Computed values

the gas-phase protolysis Rh(CH2CHCH2)(CO)2 + HCl → RhCl(CO)2 + CH3CHCH2
functional: PW6B95-D3(BJ)//ωB97X-D3(BJ)
remark: the same calculation in ωB97M-V missed its lab check on activation energies; a lower saddle may exist
ΔH‡(298 K) relative to separated reactants on the singlet surface: 68.4 kJ/mol

aqueous cleavage of the Si-Si bond of SiH(OH)-SiH2 in the ring SiH(OH)(SiH2)3 (a cluster model of amorphous silicon) by OH⁻, associative attack at 1 molar etchant, with 3 more water molecules included explicitly
functional: PBE0-D3(BJ)/SMD//B3LYP-D4
remark: this method missed its lab check
relative free energy of the product complex (PC) at 25 °C, with the sum of the isolated reactants set to zero: -131.3 kJ/mol